Calculated properties

Calculations on Pd5Sn (space group Cmmm) with LAK yield a reflectance at 589 nm of 59.59 %, a n(589 nm) of 2.289, an extinction coefficient k at 589 nm of 3.441, a n(193 nm) of 1.160 and an extinction coefficient k at 193 nm of 1.494.
Calculations on IrPb2 (space group Fm-3m) with DFT-PBEsol yield a reflectance at 589 nm of 70.78 %, a n(589 nm) of 2.435, an extinction coefficient k at 589 nm of 4.640, a n(193 nm) of 1.172 and an extinction coefficient k at 193 nm of 2.149.
With DFT-PBEsol, we obtain for AlGaSnBi2 (space group P4/nmm) (1 + 1 superlattice) a reflectance at 589 nm of 82.46 %, a n(589 nm) of 1.859, an extinction coefficient k at 589 nm of 5.851, a n(193 nm) of 0.353 and an extinction coefficient k at 193 nm of 2.023.
With OFR2, we obtain for Mo4Rh2CoNi (space group Pmm2) (superlattice period 1 + 1) a reflectance at 589 nm of 63.77 %, a n(589 nm) of 4.670, an extinction coefficient k at 589 nm of 4.405, a n(193 nm) of 0.943 and an extinction coefficient k at 193 nm of 2.735.
With DFT-PBEsol, we obtain for CuIn2AsS2 (space group I-4m2) a reflectance at 589 nm of 31.42 %, a n(589 nm) of 3.308, an extinction coefficient k at 589 nm of 0.856, a n(193 nm) of 1.436 and an extinction coefficient k at 193 nm of 2.192.
Calculations on Al2PBi (space group R-3m) with DFT-PBEsol yield a reflectance at 589 nm of 58.72 %, a n(589 nm) of 3.971, an extinction coefficient k at 589 nm of 3.710, a n(193 nm) of 0.654 and an extinction coefficient k at 193 nm of 2.488.
With SCAN+rVV10, we obtain for ordered Ta3Al0.5Ga0.5 (space group Amm2) (superlattice period 1 + 1) a reflectance at 589 nm of 56.44 %, a n(589 nm) of 3.590, an extinction coefficient k at 589 nm of 3.449, a n(193 nm) of 1.700 and an extinction coefficient k at 193 nm of 2.451.
With DFT (r2SCAN), we obtain for TaRhCoCd (space group I-4m2) a reflectance at 589 nm of 59.12 %, a n(589 nm) of 3.982, an extinction coefficient k at 589 nm of 3.761, a n(193 nm) of 1.158 and an extinction coefficient k at 193 nm of 2.230.